DFT results

Cu (Fm-3m, no. 225), Ag-F pair (Ag on Cu's site and F on Cu's site), supercell with 108 lattice sites
functional: PBEsol on rescaled r²SCAN geometries
remark: not checked against measurements; only an order of magnitude, with no vibrational entropy
log10 of the equilibrium association constant K = [XY]/([X][Y]) in dilute solution at 100 °C (pair and free-solute concentrations per host atom): 2.2
log10 of the equilibrium association constant K = [XY]/([X][Y]) in dilute solution at 400 °C (pair and free-solute concentrations per host atom): 1.3